formula, space group, system, theory, remark, "adsorption energy per O atom (against ½ O2, negative if bound, without zero-point energy) [eV]"
CoSi2, Fm-3m, "free-standing 1.23 nm thick (111) film, 12 atomic layers, both faces Si-terminated and cut 0.77 Å above the next Co layer, with 8.2 O atoms/nm² adsorbed in an ordered layer on the top face", DFT-r2SCAN, not checked against measurements, -2.57
MoSi2 (moly disilicide), I4/mmm, "freestanding (101) thin film (t = 0.59 nm), 6-atomic-layer slab, Si-terminated on both sides, unrelaxed spacing of 0.99 Å to the subsurface Mo layer, ordered O adlayer of 7.4 atoms/nm² on the top surface", DFT-r2SCAN, not checked against measurements, -3.26
Ru (elemental ruthenium), P63/mmc, "freestanding (0001) thin film (t = 0.64 nm), 3 atomic layers thick, top surface covered by an ordered oxygen overlayer at 7.9 atoms nm⁻²", DFT-r2SCAN, not checked against measurements, -2.70
Ir (iridium), Fm-3m, "freestanding (111) thin film (t = 1.11 nm), 5 atomic layers thick, top surface covered by an ordered oxygen overlayer at 7.8 atoms nm⁻²", PBEsol on rescaled r²SCAN geometries, not checked against measurements, -1.82
Al3Sc, Pm-3m, "free-standing 0.61 nm thick (100) film, 3 atomic layers, both faces Al-terminated, with 6 O atoms/nm² adsorbed in an ordered layer on the top face", DFT-r2SCAN, not checked against measurements, -4.03
Cu, Fm-3m, "free-standing 1.07 nm thick (100) film, 6 atomic layers, with 7.8 O atoms/nm² adsorbed in an ordered layer on the top face", RPBE on rescaled r²SCAN geometries, not checked against measurements, -1.51